Calculated properties

## hexagonal Sr2PtCuAs2 (P-6m2, no. 187)
BLYP results
heat of formation: -0.99 eV/atom